Computed values

According to HSE06 with spin–orbit coupling, hole transport in orthorhombic Ba3GeO4 (space group Pmn21) has a Seebeck coefficient at room temperature and a carrier concentration of 1e+18 cm⁻³ of 552 μV/K, a Seebeck coefficient at room temperature and a carrier concentration of 1e+19 cm⁻³ of 355 μV/K, a Seebeck coefficient at room temperature and a carrier concentration of 1e+20 cm⁻³ of 172 μV/K and a Seebeck coefficient at room temperature and a carrier concentration of 1e+21 cm⁻³ of 58 μV/K.
At the r2SCAN with spin–orbit coupling level, hole transport in tetragonal ordered CdTe0.5S0.5 (space group P-4m2) (remark: The undoped crystal's own electrons and holes change the coefficient by 10 μV/K or more up to 10¹⁸ per cm³ at 900 K, and the second set's often at heavier doping and lower temperature too. Those values hang on the gap, and on giving electrons and holes the same relaxation time. r2SCAN usually makes a gap too narrow. HSE06 gives these bands a gap of 1.15 eV) shows a Seebeck coefficient at room temperature and a carrier concentration of 1e+18 cm⁻³ of 379 μV/K, a Seebeck coefficient at room temperature and a carrier concentration of 1e+19 cm⁻³ of 202 μV/K, a Seebeck coefficient at room temperature and a carrier concentration of 1e+20 cm⁻³ of 102 μV/K and a Seebeck coefficient at room temperature and a carrier concentration of 1e+21 cm⁻³ of 58 μV/K.
At the HSE06 with spin–orbit coupling level, hole transport in tetragonal K3PdH5 (space group P4/mbm) shows a Seebeck coefficient at room temperature and a carrier concentration of 1e+18 cm⁻³ of 557 μV/K, a Seebeck coefficient at room temperature and a carrier concentration of 1e+19 cm⁻³ of 361 μV/K, a Seebeck coefficient at room temperature and a carrier concentration of 1e+20 cm⁻³ of 179 μV/K and a Seebeck coefficient at room temperature and a carrier concentration of 1e+21 cm⁻³ of 71 μV/K.
According to r2SCAN with spin–orbit coupling, n-type conduction in tetragonal B2AsP (space group I-42d) has a Seebeck coefficient at room temperature and a carrier concentration of 1e+18 cm⁻³ of -475 μV/K, a Seebeck coefficient at room temperature and a carrier concentration of 1e+19 cm⁻³ of -286 μV/K, a Seebeck coefficient at room temperature and a carrier concentration of 1e+20 cm⁻³ of -137 μV/K and a Seebeck coefficient at room temperature and a carrier concentration of 1e+21 cm⁻³ of -40 μV/K.
According to r2SCAN with spin–orbit coupling, n-type conduction in hexagonal Sr6GaN5 (space group P63/mcm) (remark: The undoped crystal's own electrons and holes change the coefficient by 10 μV/K or more up to 10¹⁸ per cm³ at 600 K and up to 10¹⁹ at 900 K, and the second set's often at heavier doping and lower temperature too. Those values hang on the gap, and on giving electrons and holes the same relaxation time. r2SCAN usually makes a gap too narrow. HSE06 gives these bands a gap of 1.17 eV) has a Seebeck coefficient at room temperature and a carrier concentration of 1e+18 cm⁻³ of -354 μV/K, a Seebeck coefficient at room temperature and a carrier concentration of 1e+19 cm⁻³ of -169 μV/K and a Seebeck coefficient at room temperature and a carrier concentration of 1e+20 cm⁻³ of -53 μV/K.
According to HSE06 with spin–orbit coupling, n-type conduction in orthorhombic NaAuO2 (sodium aurate) (space group Cmcm) has a Seebeck coefficient at room temperature and a carrier concentration of 1e+18 cm⁻³ of -555 μV/K, a Seebeck coefficient at room temperature and a carrier concentration of 1e+19 cm⁻³ of -358 μV/K, a Seebeck coefficient at room temperature and a carrier concentration of 1e+20 cm⁻³ of -173 μV/K and a Seebeck coefficient at room temperature and a carrier concentration of 1e+21 cm⁻³ of -52 μV/K.
According to r2SCAN with spin–orbit coupling, n-type conduction in monoclinic Na5Zr2F13 (space group C2/m) (remark: The electrons are so heavy that they may hop rather than move in bands, which the calculation assumes) has a Seebeck coefficient at room temperature and a carrier concentration of 1e+18 cm⁻³ of -724 μV/K, a Seebeck coefficient at room temperature and a carrier concentration of 1e+19 cm⁻³ of -526 μV/K, a Seebeck coefficient at room temperature and a carrier concentration of 1e+20 cm⁻³ of -329 μV/K and a Seebeck coefficient at room temperature and a carrier concentration of 1e+21 cm⁻³ of -137 μV/K.
According to r2SCAN with spin–orbit coupling, hole transport in tetragonal Ba5Sb3F (space group I4/mcm) (remark: The undoped crystal's own electrons and holes change the coefficient by 10 μV/K or more up to 10¹⁸ per cm³ at 900 K, and the second set's often at heavier doping and lower temperature too. Those values hang on the gap, and on giving electrons and holes the same relaxation time. r2SCAN usually makes a gap too narrow. HSE06 gives these bands a gap of 0.95 eV) has a Seebeck coefficient at room temperature and a carrier concentration of 1e+18 cm⁻³ of 411 μV/K, a Seebeck coefficient at room temperature and a carrier concentration of 1e+19 cm⁻³ of 222 μV/K, a Seebeck coefficient at room temperature and a carrier concentration of 1e+20 cm⁻³ of 85 μV/K and a Seebeck coefficient at room temperature and a carrier concentration of 1e+21 cm⁻³ of 25 μV/K.
At the HSE06 with spin–orbit coupling level, hole transport in triclinic Ag2VO2(AsO4) (space group P-1) (remark: The holes are so heavy that they may hop rather than move in bands, which the calculation assumes) shows a Seebeck coefficient at room temperature and a carrier concentration of 1e+18 cm⁻³ of 735 μV/K, a Seebeck coefficient at room temperature and a carrier concentration of 1e+19 cm⁻³ of 537 μV/K, a Seebeck coefficient at room temperature and a carrier concentration of 1e+20 cm⁻³ of 339 μV/K and a Seebeck coefficient at room temperature and a carrier concentration of 1e+21 cm⁻³ of 147 μV/K.
At the r2SCAN with spin–orbit coupling level, n-type conduction in rhombohedral MgS (magnesium sulfide) (space group R3m) shows a Seebeck coefficient at room temperature and a carrier concentration of 1e+18 cm⁻³ of -331 μV/K, a Seebeck coefficient at room temperature and a carrier concentration of 1e+19 cm⁻³ of -149 μV/K and a Seebeck coefficient at room temperature and a carrier concentration of 1e+20 cm⁻³ of -42 μV/K.
According to HSE06 with spin–orbit coupling, n-type conduction in monoclinic Ba2Mg3H10 (space group C2/m) has a Seebeck coefficient at room temperature and a carrier concentration of 1e+18 cm⁻³ of -449 μV/K, a Seebeck coefficient at room temperature and a carrier concentration of 1e+19 cm⁻³ of -260 μV/K, a Seebeck coefficient at room temperature and a carrier concentration of 1e+20 cm⁻³ of -114 μV/K and a Seebeck coefficient at room temperature and a carrier concentration of 1e+21 cm⁻³ of -25 μV/K.
At the HSE06 with spin–orbit coupling level, hole transport in trigonal KNaSO4 (space group P3m1) (remark: The holes are so heavy that they may hop rather than move in bands, which the calculation assumes) shows a Seebeck coefficient at room temperature and a carrier concentration of 1e+18 cm⁻³ of 811 μV/K, a Seebeck coefficient at room temperature and a carrier concentration of 1e+19 cm⁻³ of 613 μV/K, a Seebeck coefficient at room temperature and a carrier concentration of 1e+20 cm⁻³ of 414 μV/K and a Seebeck coefficient at room temperature and a carrier concentration of 1e+21 cm⁻³ of 214 μV/K.
At the HSE06 with spin–orbit coupling level, electrons in smithsonite (ZnCO3) (space group R-3c) shows a Seebeck coefficient at room temperature and a carrier concentration of 1e+18 cm⁻³ of -509 μV/K, a Seebeck coefficient at room temperature and a carrier concentration of 1e+19 cm⁻³ of -313 μV/K, a Seebeck coefficient at room temperature and a carrier concentration of 1e+20 cm⁻³ of -134 μV/K and a Seebeck coefficient at room temperature and a carrier concentration of 1e+21 cm⁻³ of -37 μV/K.
According to HSE06 with spin–orbit coupling, electrons in SrLa2WO7 (space group P21/c) (remark: The electrons are so heavy that they may hop rather than move in bands, which the calculation assumes) has a Seebeck coefficient at room temperature and a carrier concentration of 1e+18 cm⁻³ of -696 μV/K, a Seebeck coefficient at room temperature and a carrier concentration of 1e+19 cm⁻³ of -498 μV/K, a Seebeck coefficient at room temperature and a carrier concentration of 1e+20 cm⁻³ of -303 μV/K and a Seebeck coefficient at room temperature and a carrier concentration of 1e+21 cm⁻³ of -128 μV/K.
According to r2SCAN with spin–orbit coupling, hole transport in monoclinic OsPS (space group P21/c) (remark: The undoped crystal's own electrons and holes change the coefficient by 10 μV/K or more up to 10¹⁹ per cm³ at 900 K, and the second set's often at heavier doping and lower temperature too. Those values hang on the gap, and on giving electrons and holes the same relaxation time. r2SCAN usually makes a gap too narrow. HSE06 gives these bands a gap of 1.56 eV) has a Seebeck coefficient at room temperature and a carrier concentration of 1e+18 cm⁻³ of 641 μV/K, a Seebeck coefficient at room temperature and a carrier concentration of 1e+19 cm⁻³ of 447 μV/K, a Seebeck coefficient at room temperature and a carrier concentration of 1e+20 cm⁻³ of 279 μV/K and a Seebeck coefficient at room temperature and a carrier concentration of 1e+21 cm⁻³ of 129 μV/K.
According to r2SCAN with spin–orbit coupling, hole transport in orthorhombic Hf2ZrN4 (space group Cmcm) (remark: The undoped crystal's own electrons and holes change the coefficient by 10 μV/K or more up to 10¹⁸ per cm³ at 300 K, up to 10¹⁹ at 600 K and up to 10²⁰ at 900 K, and the second set's often at heavier doping and lower temperature too. Those values, of which some even have their sign reversed, hang on the gap, and on giving electrons and holes the same relaxation time. r2SCAN usually makes a gap too narrow. HSE06 gives these bands a gap of 0.72 eV) has a Seebeck coefficient at room temperature and a carrier concentration of 1e+18 cm⁻³ of 454 μV/K, a Seebeck coefficient at room temperature and a carrier concentration of 1e+19 cm⁻³ of 350 μV/K, a Seebeck coefficient at room temperature and a carrier concentration of 1e+20 cm⁻³ of 168 μV/K and a Seebeck coefficient at room temperature and a carrier concentration of 1e+21 cm⁻³ of 40 μV/K.
According to r2SCAN with spin–orbit coupling, n-type conduction in rhombohedral RbZn2(BO3)Cl2 (space group R32) has a Seebeck coefficient at room temperature and a carrier concentration of 1e+18 cm⁻³ of -403 μV/K, a Seebeck coefficient at room temperature and a carrier concentration of 1e+19 cm⁻³ of -212 μV/K and a Seebeck coefficient at room temperature and a carrier concentration of 1e+20 cm⁻³ of -68 μV/K.
At the HSE06 with spin–orbit coupling level, n-type conduction in triclinic Fe(C4H4N8)(SCN)2·2H2O (space group P-1) (remark: The electrons are so heavy that they may hop rather than move in bands, which the calculation assumes) shows a Seebeck coefficient at room temperature and a carrier concentration of 1e+18 cm⁻³ of -718 μV/K, a Seebeck coefficient at room temperature and a carrier concentration of 1e+19 cm⁻³ of -520 μV/K, a Seebeck coefficient at room temperature and a carrier concentration of 1e+20 cm⁻³ of -322 μV/K and a Seebeck coefficient at room temperature and a carrier concentration of 1e+21 cm⁻³ of -120 μV/K.
At the HSE06 with spin–orbit coupling level, n-type conduction in orthorhombic Ag2HgSiO4 (space group Fmm2) shows a Seebeck coefficient at room temperature and a carrier concentration of 1e+18 cm⁻³ of -363 μV/K, a Seebeck coefficient at room temperature and a carrier concentration of 1e+19 cm⁻³ of -176 μV/K and a Seebeck coefficient at room temperature and a carrier concentration of 1e+20 cm⁻³ of -52 μV/K.
At the r2SCAN with spin–orbit coupling level, holes in K2Au2SnS4 (space group P-1) shows a Seebeck coefficient at room temperature and a carrier concentration of 1e+18 cm⁻³ of 533 μV/K, a Seebeck coefficient at room temperature and a carrier concentration of 1e+19 cm⁻³ of 336 μV/K, a Seebeck coefficient at room temperature and a carrier concentration of 1e+20 cm⁻³ of 154 μV/K and a Seebeck coefficient at room temperature and a carrier concentration of 1e+21 cm⁻³ of 29 μV/K.
At the HSE06 with spin–orbit coupling level, n-type conduction in tetragonal Ag2BeSiTe4 (space group I-4) shows a Seebeck coefficient at room temperature and a carrier concentration of 1e+18 cm⁻³ of -423 μV/K, a Seebeck coefficient at room temperature and a carrier concentration of 1e+19 cm⁻³ of -231 μV/K, a Seebeck coefficient at room temperature and a carrier concentration of 1e+20 cm⁻³ of -83 μV/K and a Seebeck coefficient at room temperature and a carrier concentration of 1e+21 cm⁻³ of -37 μV/K.
At the HSE06 with spin–orbit coupling level, hole transport in orthorhombic ZrMo2O8 (zirconium molybdate) (space group Pmn21) shows a Seebeck coefficient at room temperature and a carrier concentration of 1e+18 cm⁻³ of 706 μV/K, a Seebeck coefficient at room temperature and a carrier concentration of 1e+19 cm⁻³ of 508 μV/K, a Seebeck coefficient at room temperature and a carrier concentration of 1e+20 cm⁻³ of 312 μV/K and a Seebeck coefficient at room temperature and a carrier concentration of 1e+21 cm⁻³ of 132 μV/K.
At the HSE06 with spin–orbit coupling level, hole transport in double perovskite Sr2AlSbO6 shows a Seebeck coefficient at room temperature and a carrier concentration of 1e+18 cm⁻³ of 699 μV/K, a Seebeck coefficient at room temperature and a carrier concentration of 1e+19 cm⁻³ of 501 μV/K, a Seebeck coefficient at room temperature and a carrier concentration of 1e+20 cm⁻³ of 306 μV/K and a Seebeck coefficient at room temperature and a carrier concentration of 1e+21 cm⁻³ of 134 μV/K.
According to r2SCAN+U with spin–orbit coupling, n-type conduction in cubic Ni2Sc2O7 (space group Fd-3m) (remark: The undoped crystal's own electrons and holes change the coefficient by 10 μV/K or more up to 10¹⁹ per cm³ at 900 K, and the second set's often at heavier doping and lower temperature too. Those values hang on the gap, and on giving electrons and holes the same relaxation time. HSE06 gives these bands a gap of 1.99 eV) has a Seebeck coefficient at room temperature and a carrier concentration of 1e+18 cm⁻³ of -552 μV/K, a Seebeck coefficient at room temperature and a carrier concentration of 1e+19 cm⁻³ of -355 μV/K, a Seebeck coefficient at room temperature and a carrier concentration of 1e+20 cm⁻³ of -169 μV/K and a Seebeck coefficient at room temperature and a carrier concentration of 1e+21 cm⁻³ of -49 μV/K.
At the r2SCAN with spin–orbit coupling level, n-type conduction in monoclinic Ba2GeP2 (space group P21/c) (remark: The undoped crystal's own electrons and holes change the coefficient by 10 μV/K or more up to 10¹⁸ per cm³ at 600 K and up to 10¹⁹ at 900 K, and the second set's often at heavier doping and lower temperature too. Those values hang on the gap, and on giving electrons and holes the same relaxation time. r2SCAN usually makes a gap too narrow. HSE06 gives these bands a gap of 0.94 eV) shows a Seebeck coefficient at room temperature and a carrier concentration of 1e+18 cm⁻³ of -518 μV/K, a Seebeck coefficient at room temperature and a carrier concentration of 1e+19 cm⁻³ of -323 μV/K, a Seebeck coefficient at room temperature and a carrier concentration of 1e+20 cm⁻³ of -151 μV/K and a Seebeck coefficient at room temperature and a carrier concentration of 1e+21 cm⁻³ of -35 μV/K.
At the r2SCAN with spin–orbit coupling level, n-type conduction in monoclinic Y3PO3 (space group C2/m) shows a Seebeck coefficient at room temperature and a carrier concentration of 1e+18 cm⁻³ of -642 μV/K, a Seebeck coefficient at room temperature and a carrier concentration of 1e+19 cm⁻³ of -445 μV/K, a Seebeck coefficient at room temperature and a carrier concentration of 1e+20 cm⁻³ of -254 μV/K and a Seebeck coefficient at room temperature and a carrier concentration of 1e+21 cm⁻³ of -107 μV/K.
According to r2SCAN with spin–orbit coupling, hole transport in alpha-Ga4GeO8 (space group C2/m) (remark: The holes are so heavy that they may hop rather than move in bands, which the calculation assumes) has a Seebeck coefficient at room temperature and a carrier concentration of 1e+18 cm⁻³ of 715 μV/K, a Seebeck coefficient at room temperature and a carrier concentration of 1e+19 cm⁻³ of 517 μV/K, a Seebeck coefficient at room temperature and a carrier concentration of 1e+20 cm⁻³ of 320 μV/K and a Seebeck coefficient at room temperature and a carrier concentration of 1e+21 cm⁻³ of 128 μV/K.
At the HSE06 with spin–orbit coupling level, hole transport in orthorhombic Ba2MgAs2 (space group Cmc21) shows a Seebeck coefficient at room temperature and a carrier concentration of 1e+18 cm⁻³ of 439 μV/K, a Seebeck coefficient at room temperature and a carrier concentration of 1e+19 cm⁻³ of 249 μV/K, a Seebeck coefficient at room temperature and a carrier concentration of 1e+20 cm⁻³ of 109 μV/K and a Seebeck coefficient at room temperature and a carrier concentration of 1e+21 cm⁻³ of 35 μV/K.
At the HSE06 with spin–orbit coupling level, holes in WMoS4 (space group Cmm2) shows a Seebeck coefficient at room temperature and a carrier concentration of 1e+18 cm⁻³ of 450 μV/K, a Seebeck coefficient at room temperature and a carrier concentration of 1e+19 cm⁻³ of 256 μV/K, a Seebeck coefficient at room temperature and a carrier concentration of 1e+20 cm⁻³ of 94 μV/K and a Seebeck coefficient at room temperature and a carrier concentration of 1e+21 cm⁻³ of 34 μV/K.
At the HSE06 with spin–orbit coupling level, n-type conduction in triclinic Mg4TiN4 (space group P-1) shows a Seebeck coefficient at room temperature and a carrier concentration of 1e+18 cm⁻³ of -398 μV/K, a Seebeck coefficient at room temperature and a carrier concentration of 1e+19 cm⁻³ of -208 μV/K and a Seebeck coefficient at room temperature and a carrier concentration of 1e+20 cm⁻³ of -67 μV/K.
According to HSE06 with spin–orbit coupling, n-type conduction in monoclinic La2Zr2O7 (lanthanum zirconate) (space group C2/m) has a Seebeck coefficient at room temperature and a carrier concentration of 1e+18 cm⁻³ of -408 μV/K, a Seebeck coefficient at room temperature and a carrier concentration of 1e+19 cm⁻³ of -217 μV/K and a Seebeck coefficient at room temperature and a carrier concentration of 1e+20 cm⁻³ of -70 μV/K.
At the r2SCAN with spin–orbit coupling level, n-type conduction in orthorhombic Ta2NbO7F (space group Cmmm) shows a Seebeck coefficient at room temperature and a carrier concentration of 1e+18 cm⁻³ of -458 μV/K, a Seebeck coefficient at room temperature and a carrier concentration of 1e+19 cm⁻³ of -268 μV/K, a Seebeck coefficient at room temperature and a carrier concentration of 1e+20 cm⁻³ of -129 μV/K and a Seebeck coefficient at room temperature and a carrier concentration of 1e+21 cm⁻³ of -32 μV/K.